Computed values

Within PBEsol, CoGeTa (space group No. 129) (in the unit cell of ZrCoGe) (remark: without LO-TO splitting) is found to have a highest zone-center phonon of 262 cm-1.

Within PBEsol, RhTa (space group No. 51) (in the unit cell of MoRh) (remark: without LO-TO splitting) is found to have a highest zone-center phonon of 254 cm-1.